Simulation summary

HSE06 hybrid DFT run on SrMgAsF [P4/nmm], (101) slab, outermost layer Sr, subsurface MgF, from the bulk band edges finished: E_vac − E_CBM = 1.23 eV
r²SCAN+U run on double perovskite Sr2CoTeO6, (011) slab, outermost layer a half layer of Co, subsurface O, from the bulk band edges finished: E_vac − E_CBM = 2.32 eV